SmAlO3 in Pnma | DFT (r2SCAN) | phonon cutoff frequency: 761 cm-1 | mean phonon frequency: 392 cm-1 | Debye temperature from the mean phonon frequency: 753 K | width of the widest forbidden frequency range between phonon bands: 18 cm-1 | vibrational energy at 0 K: 73.0 meV per atom | mass-specific isochoric heat capacity at 298 K: 0.404 J g⁻¹ K⁻¹
tetragonal Pt₅SnP in P4/mmm | DFT (r2SCAN) | phonon cutoff frequency: 361 cm-1
monoclinic Sn₅SeS₄ in C2/m | r²SCAN+rVV10 (remark: may be too low, without LO-TO splitting) | phonon cutoff frequency: 236 cm-1
orthorhombic SrSnS₃ in Pnma | DFT (r2SCAN) | phonon cutoff frequency: 343 cm-1 | highest zone-centre LO frequency: 343 cm-1 | mean phonon frequency: 184 cm-1 | Debye temperature from the mean phonon frequency: 353 K | width of the widest forbidden frequency range between phonon bands: 7 cm-1 | vibrational energy at 0 K: 34.2 meV per atom
Cu2OCl2 in Fddd | DFT (r2SCAN) | phonon cutoff frequency: 577 cm-1 | highest zone-centre LO frequency: 577 cm-1 | mean phonon frequency: 237 cm-1 | Debye temperature from the mean phonon frequency: 455 K | width of the widest forbidden frequency range between phonon bands: 57 cm-1 | vibrational energy at 0 K: 44.1 meV per atom
Heusler Ru₂MnGe | DFT (r2SCAN) | phonon cutoff frequency: 293 cm-1 | mean phonon frequency: 193 cm-1 | Debye temperature from the mean phonon frequency: 371 K | width of the widest forbidden frequency range between phonon bands: 25 cm-1 | vibrational energy at 0 K: 36.0 meV per atom | mass-specific isochoric heat capacity at 298 K: 0.280 J g⁻¹ K⁻¹
monoclinic Cu₂HgSnTe₃Se in Cm | r²SCAN+rVV10 (remark: may be too low, without LO-TO splitting) | phonon cutoff frequency: 212 cm-1
tetragonal Sr₃Ge₂O₇ in I4/mmm | DFT (r2SCAN) | phonon cutoff frequency: 784 cm-1 | highest zone-centre LO frequency: 715 cm-1 | mean phonon frequency: 322 cm-1 | Debye temperature from the mean phonon frequency: 618 K | width of the widest forbidden frequency range between phonon bands: 30 cm-1 | vibrational energy at 0 K: 59.9 meV per atom
tetragonal KTeOF₃ in P4₂/n | DFT (r2SCAN) | phonon cutoff frequency: 708 cm-1 | mean phonon frequency: 251 cm-1 | Debye temperature from the mean phonon frequency: 482 K | width of the widest forbidden frequency range between phonon bands: 106 cm-1 | vibrational energy at 0 K: 46.8 meV per atom | mass-specific isochoric heat capacity at 298 K: 0.535 J g⁻¹ K⁻¹
triclinic SrAg₂BiF₈ in P1̄ | DFT (r2SCAN) (remark: has imaginary modes; may be too low, without LO-TO splitting) | phonon cutoff frequency: 411 cm-1
Suzuki-type Li₆CoCl₈ | r²SCAN+U | phonon cutoff frequency: 403 cm-1 | mean phonon frequency: 190 cm-1 | Debye temperature from the mean phonon frequency: 365 K | width of the widest forbidden frequency range between phonon bands: 0 cm-1 | vibrational energy at 0 K: 35.4 meV per atom | mass-specific isochoric heat capacity at 298 K: 0.902 J g⁻¹ K⁻¹
orthorhombic Cu₃NbTe₂Se₂ in Cmm2 | r²SCAN+rVV10 | phonon cutoff frequency: 314 cm-1 | highest zone-centre LO frequency: 312 cm-1 | mean phonon frequency: 150 cm-1 | Debye temperature from the mean phonon frequency: 288 K | width of the widest forbidden frequency range between phonon bands: 57 cm-1 | vibrational energy at 0 K: 27.9 meV per atom